At the GGA-PBEsol level, LiMgPt$_{4}$ [P$\bar{6}$, No. 174] ((0001) in-plane biaxial strain of +3.6%) shows a mean atomic volume of 15.3 A^3/atom.
As measured, FeSi2 (P4/mmm) has a formation enthalpy of -77.8 kJ/mol (tetragonal). According to PET-OMat-S (machine-learned potential), linzhiite (iron disilicide) has a formation energy per atom of -0.39 eV per atom.